First-principles data

a-HfO2 on a-InGaZn4O7, O atom (bonded to 1 Zn at 1.99 Å and 3 In at 2.13 to 2.40 Å; 4.7 Å from the defect's centre; 4.4 Å into the amorphous InGaZn4O7 from the interface) at an O vacancy with added NH (charge 0; 1.2 Å into the amorphous InGaZn4O7 from the interface) in a stack by HSE06 (remark: one small model of the interface) -> IAO-derived net atomic charge q(O) in the ground state -0.98 e
orthorhombic Hf0.5Zr0.5O2(100) on amorphous SiO2, O atom (bonded to 2 Si at 1.65 to 1.86 Å, 1 La at 2.46 Å and 1 Hf at 2.58 Å; bonded to the added La; 0.5 Å into the amorphous SiO2 from the interface) at an O vacancy with 2 La in place of Hf and Zr beside it (charge -2; 0.8 Å into the orthorhombic Hf0.5Zr0.5O2 from the interface) in a stack by HSE06 (remark: one small model of the interface; the alloy is an ordered stand-in) -> IAO-derived net atomic charge q(O) in the ground state -0.84 e
a-ZrO2 on a-SiO2, O atom (bonded to 3 Zr at 2.03 to 2.22 Å; 1.6 Å from the defect's centre; 1.9 Å into the amorphous ZrO2 from the interface) at an O vacancy (charge +2; 2.8 Å into the amorphous ZrO2 from the interface) in a stack by HSE06 (remark: one small model of the interface; includes a wider rearrangement of the stack; atoms move off their sites) -> IAO-derived net atomic charge q(O) in the ground state -0.80 e
HfO2/SiO2 on Si0.5Ge0.5(001) strained to Si, O atom (bonded to 1 Si at 1.64 Å and 1 Hf at 1.96 Å with an angle of 127°; 2.0 Å into the amorphous SiO2 from the SiO2/HfO2 interface nearest the channel's upper face) in a stack by HSE06 (remark: one small model of the interface; the alloy is an ordered stand-in) -> IAO-derived net atomic charge q(O) in the ground state -0.84 e